Computed values

monoclinic Sn4Se3STe4 in Cm by vdW-DF3-opt2 (remark: doubtful: it includes the strain energy of another functional's geometry) → formation energy referenced to the P21/m phases of SnSTe and SnSeTe 0.492 meV/atom